Within HSEsol, tetragonal NaCuGa2Te4 (I-4, No. 82) is found to have a computed energy gap of 1.48 eV.
tetragonal Li4AgI5 (I4/m, No. 87) was studied in HSEsol, where its magnetization M equals 0.00 μB per atom.